With GFN1-xTB (tight binding), we obtain for AlGa2As3 (I-4m2) an energy per atom referenced to the P-4m2-ordered phase with 44% unlike pairs of -0.608 meV per atom.